* In6Se3Te2S [Cm, monoclinic], 2D slab, 1-layer slab: PBE+D3(BJ) cleavage energy 0.30 J/m^2
* MoSi [P213, cubic], Bi_Si, dopant: Bi, 12.5%: r2SCAN lattice parameter along the a axis 4.950 Å, average distance from the dopant site to its 13 nearest neighbors 2.926 Å, relative change in volume per atom 5.606 %
* wurtzite AlP [P63mc]: LAK calculated energy gap 2.66 eV; vs expt.: AlP (phase not stated): band gap = 2.45 eV (approximate)
* phenacite-type germanium nitride: HSE06@PBE calculated energy gap 3.14 eV
* Mg2CdZn3O6 [P3m1, trigonal], neutral Mg_i, vs. pure elements, 36 atoms/cell: LDA (remark: doubtful: it includes the strain energy of another functional's geometry) E_form -1.21 eV
* In2Bi [P63/mmc, hexagonal], (11-20) surface, slab thickness = 8.3 Å: PET-OMat-S (machine-learned potential) surface energy γ 0.28 J/m^2
* ScInN2 [Pmmn, orthorhombic], Mg_Sc, dopant: Mg, 25%: LDA calculated widest band gap in the vicinity of the Fermi level 2.021 eV, calculated E_LUMO − E_HOMO 0.000 eV
* TiSTe [P3m1, trigonal], 2D slab, 1-layer slab: r²SCAN+D3(BJ) cleavage energy 0.40 J/m^2
* sphalerite-type cadmium selenide, (110) surface, slab thickness = 10.9 Å: PBE+D4 surface energy γ 0.45 J/m^2
* Ca6Ag6As5P [P-6, hexagonal]: LDA (remark: doubtful: it includes the strain energy of another functional's geometry) formation energy per atom -0.86 eV per atom
* Ga3AlAs2P2 [Cm], (010) surface, 9.8 Å film: PBEsol calculated energy gap 0.76 eV
* SnSiGe2 [R3m], Sb substituting for Si (site 2 of 2), 1 in 8: PBEsol density of states N(E) averaged over approximately E_F ± 0.4 eV 0.143 states/eV per atom